Calculations on the reaction C-H* + RuO4 → C-(RuO4·H)* at a full inhibitor layer of bis(dimethylamino)dimethylsilane (bound by SiMe2(NMe2)2 + H* → SiC4H12N* + C2H7N; 0.7 per nm²) on methylated amorphous SiO2 (a model of SiOCH), with 2.8 Si-CH3 and 1.4 OH per nm² (1.45 nm² cell) with r2SCAN+rVV10 (remark: not checked against measurements; one patch of a glass that a learned potential made; the slab may have a lower form) yield a transition-state energy (relative to the separated reactants) of 0.84 eV, an activation barrier (from the adsorbed state) of 1.40 eV, a shift of the transition-state energy by the inhibitor (inhibited less uninhibited surface, each at its best site) of 0.06 eV and a reaction energy (from the separated reactants to the adsorbed products) of -0.88 eV.